Computed values

Q: What does ωB97M-V/SMD//B3LYP-D4 with no outer waters give for the [Cu(C2H8N2)(H2O)3]²⁺ complex in water (square pyramidal, doublet, ligand bound by 2 amine N; ligand, in any protonation state: ethylenediamine)?
A: The Wiberg bond index (WBI) for Cu–N(amine) is 0.28, the lowest Cu–OH2 Wiberg bond index is 0.07 and the highest Wiberg bond index (WBI) between Cu and a coordinated water molecule is 0.16.